Relaxed structures from a DFT study of Si on Zr's site next to a vacancy of O in ZrO2 (P21/c); at a 3-fold site of O

They can include metastable forms, forms that only their symmetry keeps from distorting, and reference structures, such as a clean host or a free molecule. Many lattices were held, and may come from another functional. Learned potentials proposed many of the starting structures, and made any amorphous part.

A supercell with the defect (47 O, 1 Si and 23 Zr atoms), relaxed in r2SCAN:
71
Lattice="-6.0151 5.2249 5.2704 -6.0151 -5.2249 5.2704 3.43 0 10.5114" pbc="T T T"
Si -2.192 -0.555 3.341
Zr -4.679 -2.845 4.137
Zr -4.73 2.499 4.247
O -2.844 -1.752 4.35
O -1.022 1.345 5.27
O -5.764 -1.28 5.386
O -5.765 3.918 5.442
O -0.504 -1.399 5.557
O -3.882 -3.499 6.007
O -3.896 1.674 5.982
Zr -2.151 -2.362 6.365
Zr -2.159 2.771 6.352
Zr -5.097 -4.929 6.812
Zr -5.112 0.219 6.811
Zr 0.003 0.217 6.76
O -3.405 -0.895 7.078
O -6.543 -3.735 7.7
O -1.559 1.341 7.821
O -6.678 1.391 7.786
O -6.214 -1.267 8.036
O -1.095 -1.329 8.055
O -6.591 4.011 8.142
O -4.305 -4.319 8.671
O -9.497 0.885 8.685
O 0.799 0.915 8.678
O -4.355 0.954 8.666
Zr -7.774 -0.215 9.009
Zr -2.689 -0.217 8.996
Zr 2.491 -0.194 8.975
Zr -5.596 -2.878 9.431
Zr -5.604 2.47 9.456
O -8.952 -1.798 9.664
O -3.871 -1.707 9.73
O -3.845 3.53 9.75
O -7.101 1.266 10.406
O -1.983 1.265 10.423
O -1.515 -1.277 10.625
O -6.66 -1.248 10.651
O -4.694 -3.58 11.299
O -4.724 1.677 11.3
O 0.39 1.668 11.36
Zr -3.084 -2.412 11.601
Zr -3.074 2.85 11.638
Zr -5.959 0.219 12.034
Zr -0.878 0.197 11.966
O 0.686 -1.108 12.319
O -9.449 -0.939 12.372
O -4.233 -0.892 12.364
O -4.245 4.33 12.37
O -2.376 -3.865 13.022
O -7.522 1.343 13.018
O -2.185 1.363 13.123
O -7.054 -1.349 13.281
O -1.904 -1.317 13.289
O -1.93 3.919 13.301
O -5.159 0.93 13.915
Zr -8.65 -0.236 14.244
Zr -3.493 -0.244 14.271
Zr -6.42 -2.837 14.693
Zr -6.411 2.383 14.658
O -4.696 -1.721 14.983
O -4.688 3.52 14.996
O -2.808 -3.966 15.627
O -7.958 1.258 15.645
O -2.845 1.263 15.678
O -7.51 -1.295 15.922
O -5.62 1.652 16.528
Zr -3.908 -2.373 16.903
Zr -3.943 2.77 16.87
Zr -6.84 0.211 17.305
O -5.12 -0.889 17.609

A supercell with the defect (47 O, 1 Si and 23 Zr atoms), relaxed in HSE06:
71
Lattice="-6.0151 5.2249 5.2704 -6.0151 -5.2249 5.2704 3.43 0 10.5114" pbc="T T T"
Si -2.206 -0.574 3.335
Zr -4.679 -2.847 4.132
Zr -4.738 2.512 4.26
O -2.859 -1.743 4.372
O -1.003 1.368 5.28
O -5.779 -1.278 5.395
O -5.778 3.916 5.45
O -0.51 -1.401 5.568
O -3.87 -3.512 5.988
O -3.886 1.657 5.963
Zr -2.152 -2.357 6.366
Zr -2.162 2.774 6.351
Zr -5.084 -4.917 6.806
Zr -5.107 0.224 6.817
Zr 0.011 0.223 6.759
O -3.415 -0.91 7.099
O -6.513 -3.721 7.687
O -1.547 1.339 7.819
O -6.666 1.387 7.782
O -6.227 -1.258 8.046
O -1.106 -1.328 8.063
O -6.616 3.993 8.143
O -4.342 0.973 8.649
O -4.291 -4.3 8.651
O -9.486 0.907 8.662
O 0.813 0.94 8.653
Zr -7.779 -0.214 9.013
Zr -2.689 -0.214 8.994
Zr 2.482 -0.195 8.974
Zr -5.586 -2.875 9.433
Zr -5.604 2.467 9.462
O -8.971 -1.77 9.696
O -3.884 -1.684 9.751
O -3.858 3.549 9.771
O -7.09 1.272 10.401
O -1.968 1.267 10.422
O -1.529 -1.275 10.633
O -6.675 -1.241 10.659
O -4.674 -3.601 11.273
O 0.407 1.644 11.339
O -4.712 1.661 11.279
Zr -3.089 -2.408 11.598
Zr -3.08 2.854 11.634
Zr -5.954 0.223 12.036
Zr -0.87 0.194 11.966
O 0.654 -1.155 12.332
O -9.461 -0.952 12.395
O -4.249 -0.912 12.387
O -4.258 4.312 12.39
O -2.364 -3.863 13.011
O -7.507 1.345 13.012
O -2.155 1.369 13.123
O -7.068 -1.347 13.291
O -1.922 -1.313 13.298
O -1.946 3.926 13.309
O -5.141 0.954 13.891
Zr -8.656 -0.238 14.242
Zr -3.498 -0.246 14.273
Zr -6.416 -2.838 14.698
Zr -6.406 2.38 14.657
O -4.71 -1.699 15.008
O -4.702 3.541 15.017
O -2.793 -3.967 15.615
O -7.944 1.261 15.636
O -2.838 1.268 15.676
O -7.523 -1.297 15.931
O -5.603 1.62 16.5
Zr -3.911 -2.367 16.906
Zr -3.951 2.762 16.869
Zr -6.836 0.212 17.305
O -5.137 -0.915 17.638

A supercell with the defect (47 O, 1 Si and 23 Zr atoms), relaxed in PBEsol:
71
Lattice="-6.0151 5.2249 5.2704 -6.0151 -5.2249 5.2704 3.43 0 10.5114" pbc="T T T"
Si -2.171 -0.54 3.352
Zr -4.679 -2.847 4.134
Zr -4.744 2.506 4.256
O -2.851 -1.756 4.353
O -1.021 1.35 5.272
O -5.768 -1.278 5.384
O -5.77 3.924 5.437
O -0.504 -1.395 5.552
O -3.878 -3.496 6.003
O -3.895 1.676 5.983
Zr -2.147 -2.357 6.362
Zr -2.155 2.778 6.352
Zr -5.091 -4.92 6.808
Zr -5.115 0.225 6.81
Zr 0.002 0.223 6.761
O -3.407 -0.896 7.08
O -6.547 -3.744 7.703
O -1.556 1.341 7.821
O -6.679 1.381 7.786
O -6.217 -1.274 8.032
O -1.096 -1.331 8.052
O -6.573 3.987 8.13
O -4.3 -4.314 8.666
O -9.495 0.884 8.681
O 0.802 0.917 8.673
O -4.354 0.953 8.663
Zr -7.776 -0.222 9.007
Zr -2.687 -0.224 8.991
Zr 2.492 -0.2 8.974
Zr -5.596 -2.881 9.43
Zr -5.606 2.457 9.454
O -8.958 -1.796 9.67
O -3.877 -1.705 9.733
O -3.847 3.527 9.751
O -7.1 1.265 10.406
O -1.984 1.264 10.42
O -1.52 -1.275 10.62
O -6.662 -1.246 10.649
O -4.688 -3.585 11.291
O -4.722 1.677 11.299
O 0.39 1.667 11.357
Zr -3.084 -2.406 11.599
Zr -3.073 2.857 11.636
Zr -5.961 0.226 12.035
Zr -0.887 0.201 11.959
O 0.691 -1.091 12.311
O -9.447 -0.935 12.373
O -4.237 -0.895 12.369
O -4.25 4.331 12.37
O -2.375 -3.862 13.02
O -7.517 1.344 13.017
O -2.18 1.368 13.125
O -7.057 -1.351 13.281
O -1.903 -1.314 13.285
O -1.934 3.922 13.298
O -5.157 0.928 13.915
Zr -8.65 -0.244 14.243
Zr -3.492 -0.251 14.272
Zr -6.423 -2.844 14.694
Zr -6.412 2.375 14.657
O -4.699 -1.722 14.987
O -4.689 3.517 14.994
O -2.804 -3.966 15.626
O -7.956 1.256 15.643
O -2.846 1.263 15.681
O -7.513 -1.294 15.921
O -5.622 1.656 16.529
Zr -3.905 -2.369 16.901
Zr -3.945 2.779 16.873
Zr -6.843 0.217 17.304
O -5.125 -0.893 17.612

A supercell with the defect (47 O, 1 Si and 23 Zr atoms), relaxed in RPBE:
71
Lattice="-6.0151 5.2249 5.2704 -6.0151 -5.2249 5.2704 3.43 0 10.5114" pbc="T T T"
Si -2.171 -0.494 3.349
Zr -4.675 -2.841 4.14
Zr -4.723 2.484 4.235
O -2.841 -1.742 4.326
O -1.044 1.308 5.249
O -5.752 -1.282 5.38
O -5.748 3.917 5.433
O -0.499 -1.393 5.545
O -3.892 -3.484 6.025
O -3.895 1.671 5.982
Zr -2.154 2.765 6.343
Zr -2.151 -2.358 6.357
Zr -5.107 -4.936 6.813
Zr -5.118 0.218 6.807
Zr 0 0.212 6.763
O -3.397 -0.883 7.06
O -6.593 -3.768 7.717
O -1.567 1.344 7.817
O -6.689 1.389 7.789
O -6.203 -1.287 8.028
O -1.086 -1.333 8.047
O -6.554 4.014 8.138
O -4.318 -4.335 8.684
O -9.511 0.857 8.714
O -4.365 0.942 8.679
O 0.781 0.879 8.713
Zr -7.774 -0.223 9.003
Zr -2.692 -0.226 8.993
Zr 2.5 -0.202 8.977
Zr -5.609 -2.892 9.429
Zr -5.61 2.469 9.451
O -8.925 -1.846 9.614
O -3.866 -1.728 9.709
O -3.836 3.512 9.725
O -7.112 1.259 10.406
O -1.999 1.263 10.422
O -6.65 -1.256 10.645
O -1.505 -1.275 10.615
O -4.72 -3.553 11.327
O -4.734 1.694 11.325
O 0.363 1.708 11.395
Zr -3.082 -2.408 11.598
Zr -3.07 2.853 11.634
Zr -5.963 0.22 12.034
Zr -0.887 0.203 11.964
O 0.74 -1.025 12.279
O -9.438 -0.932 12.341
O -4.213 -0.867 12.341
O -4.229 4.354 12.345
O -2.388 -3.859 13.029
O -7.534 1.345 13.018
O -2.201 1.361 13.128
O -7.042 -1.354 13.273
O -1.88 -1.314 13.282
O -1.913 3.914 13.289
O -5.181 0.897 13.947
Zr -8.645 -0.243 14.235
Zr -3.489 -0.25 14.271
Zr -6.42 -2.841 14.692
Zr -6.413 2.381 14.658
O -4.677 -1.754 14.955
O -4.665 3.485 14.963
O -2.821 -3.971 15.639
O -7.973 1.253 15.647
O -2.855 1.255 15.683
O -7.499 -1.29 15.911
O -5.648 1.7 16.567
Zr -3.908 -2.378 16.903
Zr -3.938 2.781 16.874
Zr -6.845 0.215 17.303
O -5.097 -0.851 17.57
